First-principles data

harmonic transition-state theory on optB88-vdW//rev-vdW-DF2 gives the reaction Mo(N(CH3)2)3* → Mo(N(CH3)2)2* + N(CH3)2* on Mo(110) (remark: the same calculation in rev-vdW-DF2 missed its lab check on barriers) a log10 k_fwd (s⁻¹) at 200 °C of 7.3, a log10 k_fwd (s⁻¹) at 300 °C of 8.3, a log10 k_fwd (s⁻¹) at 400 °C of 9.0 and a log₁₀(k_−1/s⁻¹), reverse step, per site with θ = 1 for each reacting adsorbate, T = 300 °C of 1.4.